Calculated properties

[r²SCAN] N on O's site with added H near the interface of amorphous Al2O3 on bixbyite In2O3(001), 2.5 Å into the bixbyite In2O3 from interface 1 (remark: one site in one model; includes a wider rearrangement of the stack; an unsure charge correction; the passivant doesn't stay bonded at the defect; its depth differs with its charge; not checked against measurements): binding energy of H relative to a free H atom (positive if bound), charge state +5 before and after binding = 4.28 eV, binding energy of H relative to a free H atom (positive if bound), charge state +4 before and after binding = 3.18 eV, energy gain on capture of a neutral H atom from vacuum (Fermi level at the gap centre of In₂O₃ in the bixbyite structure, positive if exothermic) = 3.79 eV
[r2SCAN with a full core hole] amorphous In-Ga mixed oxide with a molar In-to-Ga ratio of 3:1, O atom (neighbours In at 2.10 Å (which has 5 O), In at 2.20 Å (5 O), In at 2.24 Å (5 O), In at 2.36 Å (6 O)), defect-free, quenched sample 7, 1 eV broadening, energy scale calibrated to ZnO's measured peak (remark: not checked against measurements; a learned potential made the glass): O K-edge absorption intensity at the top of peak 1 of 2 (as a cross section) = 1.26 Mb, X-ray absorption cross-section σ at the 2nd of 2 O K-edge peaks = 0.70 Mb
[DD-PBE0 on HSE06 geometries] ferroelectric orthorhombic HfO₂, Zr on the Hf site neighboring an O self-interstitial, charge +1, spin 1/2, about C1 symmetry, nucleus: Hf with 7 O at 2.03 to 2.25 Å, 4.56 Å from the atom with the most spin (remark: this charge is never the stable one; the electron may be partly the host's own; the isotropic part lacks core polarization): ¹⁷⁷Hf isotropic hyperfine parameter a_iso = 5.35 MHz, axial part (A∥ − A_iso)/2 of the ¹⁷⁷Hf hyperfine tensor = 0.91 MHz
[r²SCAN] F diffusion along the coincidence interface of W(110) with N-terminated TiN(111), matched at 14:13 surface cells, rotated by 0.8°, TiN strained by 0.8% and -2.2% (remark: this method missed its lab check; an idealized interface): excess energy of F on a substitutional site over the most favorable F configuration there = 0.00 eV, E(F_W + V_W pair) − E(most stable F state there) = 0.94 eV
[PBEsol ΔSCF on r2SCAN+rVV10 geometries] clean, distorted cubic TaN(100) surface, surface Ta atom (bonded to 5 N, and to Cl of the adsorbate; 0.7 Å below the adsorbate-free surface's top heavy atom; one of 2 alike) beside intact adsorbed MoCl5, coverage 0.65 per nm² (remark: its lab check passed, but had no case like this; the thin slab distorts; the surface is metastable, as it has a lower form; may be in another magnetic state; the slab is probably too thin, so it may be 0.4 eV off): XPS chemical shift of Ta 4f7/2 from the substrate component = -0.02 eV
[r2SCAN ΔSCF on r2SCAN+rVV10 geometries] bare Pt(111) surface, N atom (bonded to 2 C and Hf; one of 2 alike) of intact adsorbed Hf(NMe2)4, coverage 0.94 per nm² (remark: not checked against measurements): N 1s core-level shift relative to N bonded to 2 C and Hf in gas-phase Hf(NMe2)4 (adsorbate-free surface's work function added) = 0.19 eV, initial-state N 1s CLS (ref.: N bonded to 2 C and Hf in gas-phase TDMAHf, work function Φ of the adsorbate-free surface added) = 1.92 eV, final-state (screening) part of the N 1s shift (relative to N bonded to 2 C and Hf in gaseous Hf(NMe2)4, after adding the adsorbate-free surface's work function) = -1.73 eV
[r2SCAN+rVV10] otherwise clean 1 ML Ge/Si(001)-(2×1), reaction GeH3* → GeH2* + H* (decomposition of an adsorbed fragment; the group's H moves to a surface Ge atom that is three or more bonds from its site, and its Ge atom bonds to a surface Ge atom that is two bonds from its site) at the two atoms of one dimer (Ge-GeH3 and Ge-H), 2.36 nm² cell (remark: not checked against measurements; a state with two lone dangling bonds may have a lower, spin-polarized form): reaction energy = -0.06 eV
[r2SCAN+rVV10] hydroxylated α-phase Al₂O₃(0001) at 15.3 bridging OH per nm², reaction O-AlMe(OiPr)* + O → O-Al(OiPr)(CH2)* + OH (hydrogen abstraction by a radical; following O-H* + AlMe2(OiPr) → O-AlMe(OiPr)* + CH4; the grafted Al is bonded to one O and one OH of the surface), 1.37 nm² cell: E_HOMO (slab, vs. vacuum, before reaction) = -5.76 eV, slab ε_LUMO referenced to the vacuum level (before reaction) = -0.89 eV, slab HOMO energy vs. vacuum after reaction (any gas-phase product removed) = -5.19 eV, slab LUMO energy relative to vacuum after the reaction step (any gaseous product removed) = -2.15 eV
[HSE] amorphous In-Ga mixed oxide with a molar In-to-Ga ratio of 1:2, O vacancy holding one H (charge 0; as H on metal; the missing O was bonded to 3 Ga; nearest metals Ga at 1.6 Å, Ga at 2.2 Å, Ga at 2.6 Å, Ga at 2.8 Å and Ga at 3.1 Å) (remark: not checked against measurements; a learned potential made the glass; a separate and much higher structure than the next lower charge's): ΔE vs. the mean of the q+1 and q−1 charge states (state q never stable if ΔE > 0) = 1.79 eV
[CCSD(T)//ωB97X-D3(BJ)] gas-phase dissociative ionization e⁻ + HfCl2(NMe2) → HfCl2 + NMe2⁺ (rearranged) + 2 e⁻ (remark: not checked against measurements; spin-contaminated): reaction threshold energy from thermochemistry at 0 K = 9.84 eV
[r2SCAN on HSE06 geometries] β-Si₃N₄, Hf on the Si site neighboring a N vacancy defect, charge 0, spin 1/2, on the N site with 3 Si at a mean 1.73 Å, about Cs symmetry, nucleus: N with 3 Si at 1.72 to 1.75 Å, 3.52 Å from the atom with the most spin, mean of 2 alike: ¹⁴N nuclear quadrupole coupling constant = -2.16 MHz, N↑ − N↓ in the atom's Voronoi cell = 0.043 electrons
[r2SCAN molecular dynamics] amorphous SiO2 with 1.4 free OH per nm², one impact of a neutral 50 eV Ar atom, incident at 55° from the normal, on a line that passes 1.36 Å from O 3.6 Å below the top and 1.60 Å from O 4.2 Å below the top, slab at 0 K, depths below the host's highest atom, negative above it (remark: one trajectory, not a mean; a learned potential made the glass): projectile nearest-neighbour distance after 0.8 fs = 3.34 Å, projectile nearest-neighbour distance after 5 fs = 2.93 Å, projectile nearest-neighbour distance after 9.2 fs = 2.63 Å, projectile nearest-neighbour distance after 13.4 fs = 2.47 Å, projectile nearest-neighbour distance after 17.6 fs = 2.50 Å, projectile nearest-neighbour distance after 21.8 fs = 2.70 Å
[r2SCAN+rVV10//rev-vdW-DF2] reaction Rh(C2H4)2(acac)* → Rh(C2H4)(acac)* + C2H4* on Rh(211) precovered with 7.9 NH per nm², 1.78 nm² cell, acac: acetylacetonate (remark: the same calculation in rev-vdW-DF2 missed its lab check on clean surfaces' barriers; a lower path, on which other bonds change too, may exist; the slab's lower magnetic state isn't used): intrinsic activation energy of the surface step, from the adsorbed reactant = 1.90 eV, transition-state level on the energy profile, with the gas-phase reactant as zero = 0.34 eV
[DD-r2SCAN] 4H-SiC (P63mc), Sc on Si's site next to a vacancy of C, on the hexagonal site of C and the quasi-cubic site of Si, net spin 0 μB at charge +1 and 1 μB at charge 0: configuration-coordinate difference ΔQ between the q = +1 and q = 0 equilibrium geometries = 1.38 amu^½ Å, largest shift in atomic position between the relaxed +1 and 0 charge states = 0.12 Å
[RPBE] Si substituting for Cu at the coincidence interface of Al-terminated θ-CuAl₂(001) with N-terminated WC-type TaN(0001), one solute atom per 1.08 nm², matched at 3:15 surface cells, rotated by 15°, TaN strained by 0.1% and -3.7% (remark: the same calculation in r2SCAN missed its lab check; an idealized interface, with no sites tried inside the TaN; may depend strongly on the coverage; the conductor would break within itself first; the fracture surfaces are metastable): free-surface minus interface segregation energy per solute atom (Rice-Wang, negative = embrittling), with the solute on the CuAl₂ fracture surface = -0.24 eV
[r²SCAN] Ag (Fm3̄m, #225), free-standing 1.19 nm thick (111) film, 5 atomic layers, with 6.9 Cl atoms/nm² adsorbed in an ordered layer on the top face, 300 K, current along [10-1] (remark: not checked against measurements; the adsorbed atoms are so close that they probably repel and overlap): G_ball/W = 9.96 G₀/nm, ballistic Landauer conductance per cross-sectional area G/A = 0.651 ×10¹⁵ S/m², ballistic conductance per area normalized to the bulk value = 0.718, CRTA conductivity divided by the bulk value at identical τ = 0.523, ballistic conductance normalized to the clean-film value in the same crystallographic direction = 0.699
[r2SCAN+rVV10] vacuum-separated ZrO₂ (010) slab containing 6 cation planes and constructed from the non-centrosymmetric orthorhombic structure (space group Pca2_1), polar axis c, 2×1 cell, bare, doped with 1 Ge for Zr per 54 Å² cell, dopants in the outermost cation layer (remark: not checked against measurements): mean change on doping in the bond vectors of cation layer 1, counted from the face near the dopants = 0.17 Å, mean change on doping in the bond vectors of cation layer 2, counted from the face near the dopants = 0.13 Å, mean change on doping in the bond vectors of cation layer 3, counted from the face near the dopants = 0.04 Å, mean change on doping in the bond vectors of cation layer 4, counted from the face near the dopants = 0.02 Å, mean change on doping in the bond vectors of cation layer 5, counted from the face near the dopants = 0.01 Å, mean change on doping in the bond vectors of cation layer 6, counted from the face near the dopants = 0.00 Å
[PBEsol on r2SCAN geometries] PtAl₂ (Fm3̄m, #225), Ga on the Pt site, rich limits set by the pure elements or spontaneous vacancies, ignoring other compounds (remark: not checked against measurements): Ga impurity formation energy in the Pt-rich limit, referenced to bulk Ga = 2.12 eV, Ga impurity formation energy in the Al-rich limit, referenced to bulk Ga = -0.48 eV
[DD-r2SCAN + one-dimensional multiphonon theory with HSE06 coupling] wurtzite AlN (P63mc), As on Al's site, net spin 1 μB at charge -1 and 0 μB at charge -2 (remark: one charge is never the lowest (negative U); such values missed their lab check badly, and real capture can be far faster): direct NMP electron capture cross section, 300 K, charge state -1 = 1.3e-18 cm²
[r²SCAN] GaP, Mg on the Ga site neighboring O on the P site, charge 0 (remark: such values missed their lab check, which had only other elements; one k-point can split like atoms by about 0.3 eV): initial-state Ga 2p core-level shift (CLS) in binding energy vs. pristine bulk, mean over 3 atoms 2.6 Å from the defect centre = 0.90 eV, initial-state P 2p core-level shift (CLS) in binding energy vs. pristine bulk, mean over 3 atoms 3.2 Å from the defect centre = -0.62 eV, initial-state P 2p core-level shift (CLS) in binding energy vs. pristine bulk, mean over 5 atoms 3.9 Å from the defect centre = 0.11 eV, initial-state Ga 2p core-level shift (CLS) in binding energy vs. pristine bulk, mean over 2 atoms 4.1 Å from the defect centre = -0.18 eV, initial-state P 2p core-level shift (CLS) in binding energy vs. pristine bulk, mean over 3 atoms 4.5 Å from the defect centre = 0.15 eV
[r2SCAN with a full core hole] amorphous In-Zn mixed oxide with a molar In-to-Zn ratio of 1:1, O atom (neighbours In at 2.12 Å (which has 6 O), In at 2.18 Å (6 O), In at 2.27 Å (6 O), In at 2.45 Å (6 O)), defect-free, quenched sample 5, 1 eV broadening, energy scale calibrated to ZnO's measured peak (remark: such values missed their lab check; a learned potential made the glass): onset energy of the oxygen K-edge NEXAFS spectrum at the 0.25 Mb level = 531.34 eV, E_centroid (O K-edge XAS, 528–548 eV) = 537.97 eV, 1st peak energy in O K-XANES (of 2 peaks) = 533.1 eV, O K-edge XAS peak position (peak 2 of 2) = 539.8 eV
[ωB97M-V/SMD//B3LYP-D4 with no outer waters and a literature proton hydration energy] aqueous [TiF₃(OH)(H₂O)₂] + e⁻ = [TiF₃(OH)(H₂O)₂]⁻ (remark: this method missed its lab check; the method's mean absolute error on like measurements is 0.49 V): standard potential E° vs. SHE = -0.55 V
[detailed balance with unit sticking on r2SCAN+rVV10//rev-vdW-DF2] adsorbed CHCOH on Ir(100) (remark: the same calculation in rev-vdW-DF2 missed its lab check on binding energies): desorption rate constant at 200 °C, log10(k/s⁻¹) = -31.7, desorption rate constant at 300 °C, log10(k/s⁻¹) = -23.0, desorption rate constant at 400 °C, log10(k/s⁻¹) = -16.9
[ωB97M-V/SMD//B3LYP-D4] HF₂⁻-mediated Ge–O cleavage of Ge(OH)₃-OSiH₃, a cluster model of oxidized SiGe, in aqueous solution, 6 further explicit waters, etchant at 1 mol/L, associative path (remark: this method missed its lab check): largest free energy barrier at 25 °C measured from the reactants or any preceding minimum = 39.2 kJ mol⁻¹, lg(k/s⁻¹) per bond from Eyring theory at 25 °C and c(etchant) = 1 mol/L = 5.9, per-bond log_10(k_TST/L mol⁻¹ s⁻¹) at 25 °C in the dilute limit = 5.9